When a surface Ta atom (bonded to 5 N, and to C of the adsorbate; 0.6 Å below the adsorbate-free surface's top heavy atom; one of 3 alike) beside intact adsorbed hexafluorobutadiene on distorted, bare (100) slab of cubic TaN (0.65 nm⁻² coverage) is calculated with RPBE ΔSCF on r²SCAN+rVV10 geometries (remark: its lab check passed, but had no case like this; the thin slab distorts; the surface is metastable, as it has a lower form; the slab is probably too thin, so it may be 0.4 eV off; at best metastable, as a reacted form is lower), the tantalum 4f7/2 core-electron binding energy shift (ΔCEBE) from the same level in the substrate is -0.32 eV.